Calculated properties

Formula; System; Theory; Remark; Result
amorphous Al₂O₃ surface bearing 7.2 OH groups per nm²; HfCl4 adsorbed, 1.11 nm² cell; transition-state theory on ωB97M-V//r²SCAN+rVV10; "not checked against measurements; includes a surface proton's move; one patch of a glass that a learned potential made; the slab has a lower form"; "activation energy of non-dissociative desorption at 250 °C (Arrhenius) 2.69 eV; log10 of the rate coefficient for molecular desorption in s⁻¹ at 150 °C -13.8; log10 of the rate coefficient for molecular desorption in s⁻¹ at 250 °C -7.7; log10 of the rate coefficient for molecular desorption in s⁻¹ at 350 °C -3.5; log10 of the rate coefficient for molecular desorption in s⁻¹ at 450 °C -0.5"
amorphous TiO2 with 4.1 OH per nm²; acetic acid adsorbed, 1.46 nm² cell; transition-state theory on optB88-vdW//r²SCAN+rVV10; "not checked against measurements; one patch of a glass that a learned potential made"; "activation energy of non-dissociative desorption at 250 °C (Arrhenius) 1.19 eV; log10 of the rate coefficient for molecular desorption in s⁻¹ at 150 °C 3.9; log10 of the rate coefficient for molecular desorption in s⁻¹ at 250 °C 6.6; log10 of the rate coefficient for molecular desorption in s⁻¹ at 350 °C 8.5; log10 of the rate coefficient for molecular desorption in s⁻¹ at 450 °C 9.8"
methylated amorphous SiO2 (a model of SiOCH), with 2.8 Si-CH3 and 1.4 OH per nm²; "RuO4 adsorbed on a full inhibitor layer of (dimethylamino)trimethylsilane (bound by SiMe3(NMe2) + H* → SiC3H9* + C2H7N; 0.7 per nm²), 1.45 nm² cell"; transition-state theory on r²SCAN+rVV10; "not checked against measurements; one patch of a glass that a learned potential made; the slab may have a lower form; with estimated vibrations"; "activation energy of non-dissociative desorption at 250 °C (Arrhenius) 0.49 eV; log10 A (s⁻¹), molecular desorption, 250 °C 15.4; log10 of the rate coefficient for molecular desorption in s⁻¹ at 150 °C 9.6; log10 of the rate coefficient for molecular desorption in s⁻¹ at 250 °C 10.7; log10 of the rate coefficient for molecular desorption in s⁻¹ at 350 °C 11.5"
amorphous HfO₂ surface bearing 6.7 OH groups per nm²; "MoO2Cl2 adsorbed on a full inhibitor layer of acetic acid (bound by AcOH + OH* → C2H3O2* + H2O; 6.7 per nm²), 1.19 nm² cell"; transition-state theory on ωB97M-V//r²SCAN+rVV10; "not checked against measurements; one patch of a glass that a learned potential made; with estimated vibrations"; "activation energy of non-dissociative desorption at 400 °C (Arrhenius) 1.05 eV; log10 of the rate coefficient for molecular desorption in s⁻¹ at 250 °C 7.8; log10 of the rate coefficient for molecular desorption in s⁻¹ at 400 °C 10.1; log10 of the rate coefficient for molecular desorption in s⁻¹ at 550 °C 11.5"
amorphous Si₃N₄ surface with 4.3 NH₂ nm⁻² and 4.3 NH nm⁻²; "tetrakis(dimethylamido)hafnium adsorbed on a full inhibitor layer of butyltrihydroxysilane (bound by Si(nBu)(OH)3 + NH2* → SiC4H11O3* + NH3; 3.4 per nm²), less one molecule per cell,, 1.16 nm² cell"; transition-state theory on rev-vdW-DF2//r²SCAN+rVV10; "not checked against measurements; one patch of a glass that a learned potential made; the reference layer relaxed to a lower form; the slab has a lower form; with estimated vibrations"; "activation energy of non-dissociative desorption at 250 °C (Arrhenius) 1.08 eV; log10 of the rate coefficient for molecular desorption in s⁻¹ at 150 °C 6.2; log10 of the rate coefficient for molecular desorption in s⁻¹ at 250 °C 8.6; log10 of the rate coefficient for molecular desorption in s⁻¹ at 350 °C 10.3"
bare Ru(0001); "HfI4 adsorbed on a full inhibitor layer of butanal (bound by butanal → C4H7O* + ½ H2; 3.8 per nm²), 1.57 nm² cell"; transition-state theory on r²SCAN+rVV10; "not checked against measurements; it binds more strongly between the inhibitors; with estimated vibrations"; "activation energy of non-dissociative desorption at 250 °C (Arrhenius) 0.51 eV; log10 A (s⁻¹), molecular desorption, 250 °C 17.8; log10 of the rate coefficient for molecular desorption in s⁻¹ at 150 °C 11.6; log10 of the rate coefficient for molecular desorption in s⁻¹ at 250 °C 12.8"
clean W(110) surface; "Mo(CO)6 adsorbed on a full inhibitor layer of (dimethylamino)trimethylsilane (bound by SiMe3(NMe2) → SiC5H14N* + ½ H2; 2.0 per nm²), 1.48 nm² cell"; transition-state theory on r²SCAN+rVV10; "not checked against measurements; it binds more strongly between the inhibitors; with estimated vibrations"; "activation energy of non-dissociative desorption at 250 °C (Arrhenius) 0.36 eV; log10 A (s⁻¹), molecular desorption, 250 °C 16.4; log10 of the rate coefficient for molecular desorption in s⁻¹ at 150 °C 12.1; log10 of the rate coefficient for molecular desorption in s⁻¹ at 250 °C 13.0"
clean Mo(110) surface; (benzene)(1,3-cyclohexadiene)ruthenium adsorbed, 1.12 nm² cell; transition-state theory on optB88-vdW//r²SCAN+rVV10; "not checked against measurements; crowded by its periodic images; the adsorbed molecule has a nearly broken bond"; "activation energy of non-dissociative desorption at 250 °C (Arrhenius) 4.65 eV; log10 of the rate coefficient for molecular desorption in s⁻¹ at 150 °C -36.0; log10 of the rate coefficient for molecular desorption in s⁻¹ at 250 °C -25.4; log10 of the rate coefficient for molecular desorption in s⁻¹ at 350 °C -18.2; log10 of the rate coefficient for molecular desorption in s⁻¹ at 450 °C -13.0"
monoclinic ZrO₂(1̄11), hydroxylated (4.5 bridging OH per nm²); "bis(ethylcyclopentadienyl)ruthenium adsorbed on a full inhibitor layer of butylphosphonic acid (bound by BuPO3H2 + OH* → PC4H10O3* + H2O; 4.5 per nm²), less one molecule per cell,, 1.33 nm² cell"; transition-state theory on r²SCAN+rVV10; "not checked against measurements; the reference layer relaxed to a lower form; with estimated vibrations"; "activation energy of non-dissociative desorption at 250 °C (Arrhenius) 0.85 eV; log10 A (s⁻¹), molecular desorption, 250 °C 18.2; log10 of the rate coefficient for molecular desorption in s⁻¹ at 150 °C 8.0; log10 of the rate coefficient for molecular desorption in s⁻¹ at 250 °C 10.0; log10 of the rate coefficient for molecular desorption in s⁻¹ at 350 °C 11.3"
bare TiN(100); "MoCl5 adsorbed on a full inhibitor layer of hexanethiol (bound by HexSH → C6H13S* + ½ H2; 5.6 per nm²), 1.78 nm² cell"; transition-state theory on rev-vdW-DF2//r²SCAN+rVV10; "not checked against measurements; the adsorbed precursor is ionized, so this holds only at about one per cell; with estimated vibrations"; "activation energy of non-dissociative desorption at 400 °C (Arrhenius) 0.54 eV; log10 of the rate coefficient for molecular desorption in s⁻¹ at 250 °C 11.7; log10 of the rate coefficient for molecular desorption in s⁻¹ at 400 °C 12.8"
clean Cu(111) surface; "tricarbonyl(trimethylenemethane)ruthenium adsorbed on a full inhibitor layer of 2,2,6,6-tetramethyl-3,5-heptanedione (enol) (bound by Hthd → C11H19O2* + ½ H2; 1.3 per nm²), less one molecule per cell,, 1.48 nm² cell"; transition-state theory on rev-vdW-DF2//r²SCAN+rVV10; "not checked against measurements; the inhibitors move aside, over an unknown barrier; with estimated vibrations"; "activation energy of non-dissociative desorption at 250 °C (Arrhenius) 0.72 eV; log10 of the rate coefficient for molecular desorption in s⁻¹ at 150 °C 9.0; log10 of the rate coefficient for molecular desorption in s⁻¹ at 250 °C 10.7; log10 of the rate coefficient for molecular desorption in s⁻¹ at 350 °C 11.8"
Si(100)-(2×1) with H-Si-Si-H surface dimers (one H per dimer atom); bis(cyclopentadienyl)ruthenium adsorbed, 1.18 nm² cell; transition-state theory on ωB97M-V//r²SCAN+rVV10; not checked against measurements; "activation energy of non-dissociative desorption at 250 °C (Arrhenius) 0.56 eV; log10 of the rate coefficient for molecular desorption in s⁻¹ at 150 °C 9.6; log10 of the rate coefficient for molecular desorption in s⁻¹ at 250 °C 10.9; log10 of the rate coefficient for molecular desorption in s⁻¹ at 350 °C 11.7; log10 of the rate coefficient for molecular desorption in s⁻¹ at 450 °C 12.3"